Simulation summary

r2SCAN with HSE06 band edges run on rhombohedral tricalcium tungstate (Ca3WO6) (space group R-3), V_Ca defect finished: unpaired electrons (charge +3) = 1, unpaired electrons (charge +2) = 0.00, unpaired electrons (charge +1) = 1, unpaired electrons (charge 0) = 0.00, unpaired electrons (charge -1) = 1, unpaired electrons (charge -2) = 0.00